Calculations on zinc-blende GaP [F-43m] with DFT (PBE) yield a VRH Poisson's ratio of 0.227, a Vickers hardness H_V from an empirical formula of 7.730 GPa, a longitudinal wave velocity of the polycrystalline aggregate of 6.008 km s⁻¹, a polycrystalline shear wave velocity of 3.572 km s⁻¹ and a Debye temperature Θ_D from the average sound velocity of 427.9 K. As measured, it has a Poisson's ratio of 0.31 (single crystal), a hardness of 940 kgf/mm² (zincblende), a longitudinal speed of sound of 6.32 km/s (298 K), a transverse speed of sound of 3.75 km/s and a Debye temperature of 436 K (calorimetric, low-temperature limit).

Calculations on Ba2ZrPbO6 [Fm-3m] ((111) in-plane biaxial strain of -1%) with DFT (PBEsol) (remark: without LO-TO splitting) yield a highest-frequency Γ mode without LO–TO splitting of 762 cm-1.

Calculations on ScHf2Nb [Pmm2] ((001) in-plane biaxial strain of -3%, no out-of-plane cell relaxation) with DFT (PBEsol) yield a calculated band gap E_g of 0.00 eV.

Calculations on ScCu2InO4 [P-3m1] with DFT (PBEsol) yield a cell volume per atom of 13.1 A^3/atom.

Calculations on Li4PCl [R-3m] with PET-OMat-S (machine-learned potential) (remark: without LO-TO splitting) yield a highest-frequency Γ mode without LO–TO splitting of 474 cm-1.

With LDA (VWN), we obtain for Ni3Cu3Sn2 [Pm] (pressure: 6 GPa) a density of states within about 0.2 eV of the Fermi energy of 0.493 states/eV per atom.

With MACE-MPA-0 (machine-learned potential), we obtain for Mg4SSe2Te [P3m1] a Voigt–Reuss–Hill shear modulus of 15.76 GPa, a modulus of elasticity (Hill average) of 42.42 GPa, an elastic stiffness constant C11 of 69.19 GPa, an elastic stiffness constant C12 of 38.25 GPa, an elastic stiffness constant C13 of 32.06 GPa and an elastic stiffness constant C33 of 69.14 GPa.

Calculations on BaCaSn2O6 [Pmm2] with SevenNet-l3i5 (machine-learned potential) yield a ΔH_f of -2.13 eV/atom.

Calculations on CaSrHf2O6 [P4/mmm] (pressure: 3 GPa) with DFT (PBE) yield an elastic stiffness constant C33 of 375.9 GPa and an elastic stiffness constant C44 of 67.90 GPa.

Calculations on In2SeS [P-6m2] ((0001) in-plane biaxial strain of +3%) with vdW-DF-cx yield a cell volume per atom of 29.2 A^3/atom.

Calculations on TiO2 [Fm-3m] (on the lattice of ZrO2) with MS2 yield a calculated E_g (direct) of 1.861 eV. Measurements on unstrained TiO2 (anatase, I41/amd) find a smallest direct gap of 3.5 eV.

Calculations on Sn2C5Si [R3m] with SCAN yield a cell volume per atom of 12.5 A^3/atom.

With r2SCAN+D3(BJ), we obtain for In2GaAlP4 [R3m] (pressure: 3 GPa) a calculated band gap E_g of 1.43 eV. Measurements on Al0.25Ga0.25In0.5P (alloy, F-43m) at ambient pressure find a band gap of 2.25 eV (disordered alloy, at direct-indirect crossover composition).

With PET-OMat-S (machine-learned potential), we obtain for CdHgSeTe [Pmm2] a cell volume per atom of 33.5 A^3/atom.

With DFT (PBEsol), we obtain for an ultrathin sheet of ZrTiS6 (both in-plane lattice constants changed by +3%) a calculated E_g (direct) of 0.650 eV.

With LDA+U, we obtain for AuAlTi2O6 [Pmm2] (pressure: 5 GPa) a calculated E_g (direct) of 1.061 eV.